First-principles data

compound	case	method	remark	isotropic component of the phosphorus-31 hyperfine tensor [MHz]	anisotropic part of the ³¹P hyperfine tensor, (A∥ − a_iso)/2 [MHz]
GaP	Ga vacancy defect paired with H in an interstitial position, charge -1, spin 1/2, about Cs symmetry, nucleus: P with 4 Ga at 2.36 to 2.38 Å, 3.8 Å from the atom with the most spin	DD-PBE0 on HSE06 geometries	the isotropic part lacks core polarization	29.0	16.1